Simulation summary

crystal; space group; case; theory; remark; result
α-gallium nitride; -; lithium substitutional on gallium, uncharged, 2 unpaired e⁻; DFT-HSE06; "from a small supercell, whose images affect the defect strongly; rough, as its distortion may be an artifact of one k-point"; "distance between Li and its nearest N neighbour 1.92 Å; Li–N stretching force constant for the nearest N atom 3.8 eV/Å²; d(Li–N) for the 2nd closest N atom 1.94 Å; bond-stretching force constant between lithium and its 2nd closest nitrogen atom 3.0 eV/Å²; Li–N distance (3rd nearest N atom) 2.21 Å; Li–N stretching force constant for the 3rd nearest N atom 0.3 eV/Å²"
alpha-Al2O3; R-3c; Si on Al's site next to Si on Al's site, charge -1, spin 1/2, about C3 symmetry, nucleus: O with 4 Al at 1.85 to 1.98 Å, 4.11 Å from the atom with the most spin, mean of 3 alike; r²SCAN on HSE06 geometries; "this charge is never the stable one; in a test radical the isotropic part was over 25% off the all-electron value"; "isotropic ¹⁷O HFCC -3.70 MHz; A_dip(¹⁷O) (A∥ = A_iso + 2A_dip) -0.42 MHz"
surface reaction HCHO(ads) → CH2(ads) + O(ads) on Rh(111) precovered with 1.9 ethylcyclopentadienyl groups per nm²; -; cell cross-section 1.57 nm^2; harmonic transition-state theory on RPBE//rev-vdW-DF2; -; "log10(kf/s⁻¹) at 200 °C 6.0; log10(kf/s⁻¹) at 300 °C 7.2; log10(kf/s⁻¹) at 400 °C 8.1; base-10 logarithm of the per-site reverse rate constant in s⁻¹ at 300 °C and unit coverages 0.0"
surface-hydroxylated anatase TiO2(001) (4.7 OH_t/nm²); -; "surface Ti atom (bonded to 4 O, and to O of the adsorbate; 1.4 Å below the adsorbate-free surface's top heavy atom) beside adsorbed atomic O, coverage 0.78 × 10¹⁴ cm⁻²"; PBEsol ΔSCF on r²SCAN+rVV10 geometries; "the real surface's full reconstruction is left out; a bond of the surface opens; less sure for a transition metal in a compound"; Ti 2p3/2 binding energy shift relative to the substrate peak -0.34 eV
step Ti(CH3)Cl3* + SiH3* → Ti(CH3)Cl2* + SiH3Cl* on the Si/Ti-terminated (131) facet of C54-TiSi2 (axes a < b < c); -; -; harmonic transition-state theory on r²SCAN+rVV10//rev-vdW-DF2; "the same calculation in rev-vdW-DF2 missed its lab check on barriers; the barrier may be too low, as DFT didn't follow the whole path"; "log10 of the forward rate coefficient in s⁻¹ per surface site at 200 °C, for unit coverages of the reactants -4.1; log10 of the forward rate coefficient in s⁻¹ per surface site at 300 °C, for unit coverages of the reactants -1.1; log10 of the forward rate coefficient in s⁻¹ per surface site at 400 °C, for unit coverages of the reactants 1.1; base-10 logarithm of the per-site reverse rate constant in s⁻¹ at 300 °C and unit coverages -0.4"
β-gallium(III) oxide; -; complex of a hafnium substitutional on gallium and a gallium-site vacancy, on Ga bonded to 4 O at 1.84 Å on average and Ga bonded to 4 O at 1.84 Å on average, magnetization 2 μB per cell at charge 0 and 1 μB per cell at charge -1; DD-r²SCAN; "it has rearranged away from the named sites; one charge is never the lowest (negative U); the host also self-traps holes; such barriers missed their lab check, and real ones can be far lower"; Marcus activation energy for hole capture by the defect in charge state -1 0.34 eV
Al,Y-codoped polar orthorhombic (Pca2_1) HfO2 with Al on 3.12% and Y on 3.12% of the cation sites and compensating vacancies on 1.56% of the O sites; -; fully relaxed (zero stress), one Hf30AlYO63 SQS realization, single ferroelectric domain, Voigt axes 1 ∥ long lattice vector and 3 ∥ P counted from fluorite; DFT (LDA); not checked against measurements; "piezoelectric modulus d33 -2.5 pm/V; piezoelectric modulus d31 -2.0 pm/V; piezoelectric modulus d32 -1.8 pm/V; piezoelectric modulus d15 -1.6 pm/V; piezoelectric modulus d24 8.7 pm/V; d33,f (clamped film, along c) -3.77 pm/V"
C-doped BP (F-43m, 3.12% of B sites substituted, 1.3×10²¹ cm⁻³); -; neutral dopants arranged periodically, fixed undoped r2SCAN cell, without spin-orbit interaction; HSE06 on r²SCAN geometries; "not checked against measurements; the Fermi level is uncertain"; Fermi level relative to the conduction band minimum 0.223 eV